Calculated properties

K$_2$HgSiSe$_4$ (space group #121) was studied in vdW-DF2, where its formation energy from the elements equals -0.7 eV per atom.
Within HSE06, K$_2$ZnSnSeTe$_3$ (space group #8) is found to have a formation energy from the elements of -0.7 eV per atom.
Within r²SCAN, the cadmium mercury zinc sulfide CdHg$_2$ZnS$_4$ (space group #160) is found to have a formation energy from the elements of -0.5 eV per atom.
Within AM05, NaHS (space group P21/m) is found to have a formation energy from the elements of -0.7 eV per atom. Measurements on NaHS (R-3m) find a formation enthalpy of -56.3 kcal/mol.
Within r2SCAN+rVV10, the calcium molybdenum boride CaMoB$_4$ (space group #191) is found to have a formation energy from the elements of -0.4 eV per atom.
Within BLYP, IrPd$_3$Al$_4$ intermetallic (space group #123) (remark: doubtful: it includes the strain energy of another functional's geometry) is found to have a formation energy from the elements of -0.8 eV per atom.
Within r2SCAN+rVV10+SOC, Hf$_3$S$_4$Se$_2$ (space group #8) is found to have a formation energy from the elements of -1.8 eV per atom.
ordered BaTe$_{0.75}$S$_{0.25}$ (space group #221) was studied in r²SCAN, where its formation energy from the elements equals -2.1 eV per atom.
Within r²SCAN, ordered W$_{0.5}$Mo$_{0.5}$Ni (space group #6) is found to have a formation energy from the elements of 0.0 eV per atom.
the molybdenum rhenium silicide MoReSi (space group #189) was studied in r²SCAN, where its formation energy from the elements equals -0.2 eV per atom.
LuB$_2$C$_2$ (space group #127) was studied in LDA (remark: doubtful: it includes the strain energy of another functional's geometry), where its formation energy from the elements equals -0.4 eV per atom.
Within SOGGA, YTiNi$_4$Ga$_2$ intermetallic (space group #187) is found to have a formation energy from the elements of -0.5 eV per atom.
Within HSE06, Pb$_4$SnS$_3$Se$_2$ (space group #44) is found to have a formation energy from the elements of -0.5 eV per atom.
the strontium lead telluride Sr$_3$PbTe$_4$ (space group #47) was studied in PET-MAD-S 1.6 (machine-learned potential), where its formation energy from the elements equals -1.7 eV per atom.
Within PBEsol, the strontium zinc silicide SrZnSi (space group #194) is found to have a formation energy from the elements of -0.5 eV per atom.
MgYAlSn$_2$ intermetallic (space group #156) was studied in vdW-DF3-opt1, where its formation energy from the elements equals -0.4 eV per atom.
Within r²SCAN, quaternary Heusler CrFeCoGa (space group #216) (remark: doubtful: the cells may be in different spin or electronic states, so their differences needn't come from the stated change) is found to have a formation energy from the elements of 0.0 eV per atom.
Cd2BaP2 (space group I4/mmm) was studied in HSE06, where its formation energy from the elements equals -0.6 eV per atom.
Al$_2$NP (space group #160) was studied in PBEsol, where its formation energy from the elements equals -0.7 eV per atom.
Within PET-OMat-S (machine-learned potential), Sc$_3$ZrTi$_2$Co$_6$ intermetallic (space group #65) is found to have a formation energy from the elements of -0.4 eV per atom.
Within PBEsol, the potassium cadmium tin sulfide K$_2$CdSnS$_4$ (space group #121) is found to have a formation energy from the elements of -0.9 eV per atom.
PbMgSnHgTe$_4$ (space group #10) was studied in PET-OMat-S (machine-learned potential), where its formation energy from the elements equals -0.3 eV per atom.
InAl$_3$P$_2$As$_2$ (space group #25) was studied in LAK (remark: doubtful: it includes the strain energy of another functional's geometry), where its formation energy from the elements equals -0.6 eV per atom.
the tantalum niobium indium carbide TaNbInC (space group #187) was studied in r²SCAN, where its formation energy from the elements equals -0.5 eV per atom.
HfZr$_2$S$_2$Se$_4$ (space group #156) was studied in rev-vdW-DF2, where its formation energy from the elements equals -1.5 eV per atom.
Within HSE06, CaLiPb (space group I4/mmm) is found to have a formation energy from the elements of -0.4 eV per atom.
Within SevenNet-0 (machine-learned potential), NbPdSi (space group P63/mmc) is found to have a formation energy from the elements of -0.6 eV per atom.
Within r2SCAN+D3(BJ), Hf$_3$STe$_4$Se (space group #1) is found to have a formation energy from the elements of -1.2 eV per atom.
Within r²SCAN, ScGe$_2$SbS$_5$ (space group #8) is found to have a formation energy from the elements of -0.8 eV per atom.
Within LDA, RbZnSb (space group P-6m2) is found to have a formation energy from the elements of -0.4 eV per atom.
Within rMS-RPBEl, Cs2SeF2Br4 (space group I4/mmm) is found to have a formation energy from the elements of -1.3 eV per atom.
Within PBEsol, Ba$_2$Sr$_2$Ag$_4$Sb$_3$As (space group #8) (remark: doubtful: it relaxed to a cell whose proportions differ from the given one's by over 8%) is found to have a formation energy from the elements of -0.8 eV per atom.